DFT results

Au9 Li1 Ni2 [P-3m1], lattice fixed to that of LiPd2Au9
functional: HISS
remark: doubtful: the average over energy may be far from the value at the Fermi level itself, and can even change the other way
N(E) within ~0.4 eV of EF: 0.299 states/eV per atom

Cd1 Na2 Se4 Sn1 [I-4]
functional: r²SCAN+D3(BJ)-ATM
remark: doubtful: it includes the strain energy of another functional's geometry
enthalpy of formation: -0.88 eV atom⁻¹

C1 Hf1 Mo3 N3 [P4mm]
functional: MS1
average volume per atom: 10.6 Å^3/atom

BeO [P42/mnm], +3% biaxial strain in the (110) plane
functional: PBEsol
minimum optical phonon frequency ω_min at the Γ point (imaginary modes negative): 190.2 1/cm
average high-frequency dielectric constant: 3.071
static refractive index n(0) averaged over directions: 1.752
experiment: unstrained BeO (P63mc): electronic permittivity 2.9 (square of refractive index); unstrained BeO (hexagonal, P63mc): refractive index 1.72 (at 589 nm)